Calculated properties

r2SCAN+rVV10 gives monoclinic SnCl4 (P21/c) a shear modulus of 5.5 GPa, a Young's modulus of 13.5 GPa, a Poisson ratio of 0.23, a density of 2.90 g/cm³, a hydrostatic bulk modulus of 8.4 GPa and a universal anisotropy index of 0.11.

r2SCAN+rVV10 predicts that C2H18N8O8P2 (P-1) has a shear modulus of 10.8 GPa, a Young's modulus of 27.2 GPa, a Poisson ratio of 0.26, a density of 1.78 g/cm³, a hydrostatic bulk modulus of 13.6 GPa and a universal anisotropy index of 4.5.

DFT (r2SCAN) gives hexagonal VCr2B6 (P6/mmm) a shear modulus of 221 GPa, a Young's modulus of 512 GPa, a Poisson ratio of 0.16, a density of 5.20 g/cm³, a hydrostatic bulk modulus of 245 GPa and a universal anisotropy index of 0.27.

r2SCAN+rVV10 gives K2Sc2NpSe6 (C2/m) a shear modulus of 21.4 GPa, a Young's modulus of 53.4 GPa, a Poisson ratio of 0.25, a density of 4.60 g/cm³, a hydrostatic bulk modulus of 34.3 GPa and a universal anisotropy index of 0.83.

DFT (r2SCAN) predicts that tetragonal CaGa2Al2 (I4/mmm) has a shear modulus of 35.4 GPa, a Young's modulus of 90.2 GPa, a Poisson ratio of 0.27, a density of 3.94 g/cm³, a hydrostatic bulk modulus of 65.9 GPa and a universal anisotropy index of 0.11.

DFT (r2SCAN) predicts that trigonal TaMnGaC (P-3m1) has a shear modulus of 112 GPa, a Young's modulus of 278 GPa, a Poisson ratio of 0.24, a density of 10.3 g/cm³, a hydrostatic bulk modulus of 178 GPa and a universal anisotropy index of 0.12.

DFT (r2SCAN) predicts that monoclinic LiSr2TcN4 (P21/m) has a shear modulus of 44.9 GPa, a Young's modulus of 114 GPa, a Poisson ratio of 0.27, a density of 4.74 g/cm³, a hydrostatic bulk modulus of 81.0 GPa and a universal anisotropy index of 0.48.

DFT (r2SCAN) gives rhombohedral Ca2Pt6AlB (R-3m) a shear modulus of 57.5 GPa, a Young's modulus of 153 GPa, a Poisson ratio of 0.33, a density of 12.1 g/cm³, a hydrostatic bulk modulus of 147 GPa and a universal anisotropy index of 0.55.

DFT (r2SCAN) gives orthorhombic Sr4AgAuN2 (Amm2) a shear modulus of 25.3 GPa, a Young's modulus of 64.6 GPa, a Poisson ratio of 0.27, a density of 5.96 g/cm³, a hydrostatic bulk modulus of 47.7 GPa and a universal anisotropy index of 0.11.

DFT (r2SCAN) predicts that orthorhombic SrCuCrS3 (Cmcm) has a shear modulus of 41.3 GPa, a Young's modulus of 104 GPa, a Poisson ratio of 0.26, a density of 4.44 g/cm³, a hydrostatic bulk modulus of 71.0 GPa and a universal anisotropy index of 0.52.

DFT (r2SCAN) predicts that CaRhIrP2 (P3221) has a shear modulus of 53.6 GPa, a Young's modulus of 143 GPa, a Poisson ratio of 0.33, a density of 7.44 g/cm³, a hydrostatic bulk modulus of 142 GPa and a universal anisotropy index of 0.29.

r2SCAN+rVV10 gives C12H14Cl4N4O2Pt (P-1) a shear modulus of 7.1 GPa, a Young's modulus of 18.9 GPa, a Poisson ratio of 0.34, a density of 2.43 g/cm³, a hydrostatic bulk modulus of 15.9 GPa and a universal anisotropy index of 11.

DFT (r2SCAN) gives rhombohedral Zr5Sn2C3 (R-3m) a shear modulus of 101 GPa, a Young's modulus of 248 GPa, a Poisson ratio of 0.22, a density of 7.09 g/cm³, a hydrostatic bulk modulus of 149 GPa and a universal anisotropy index of 0.00.

DFT (r2SCAN) gives tetragonal NbFeGe2 (P4/nmm) a shear modulus of 86.8 GPa, a Young's modulus of 220 GPa, a Poisson ratio of 0.26, a density of 7.98 g/cm³, a hydrostatic bulk modulus of 154 GPa and a universal anisotropy index of 0.52.

DFT (r2SCAN) gives orthorhombic La4Pt3Zn (Pmm2) a shear modulus of 16.0 GPa, a Young's modulus of 44.6 GPa, a Poisson ratio of 0.40, a density of 9.68 g/cm³, a hydrostatic bulk modulus of 73.9 GPa and a universal anisotropy index of 0.87.

DFT (r2SCAN) gives orthorhombic CoNi2B (Cmcm) a shear modulus of 90.2 GPa, a Young's modulus of 240 GPa, a Poisson ratio of 0.33, a density of 8.40 g/cm³, a hydrostatic bulk modulus of 232 GPa and a universal anisotropy index of 1.4.